{"formula": "Sb6STe8", "sg": "Cm", "case": "sheet, 1 layer", "xc": "r2SCAN+rVV10", "remark": "doubtful", "ionization potential [eV]": 5.29}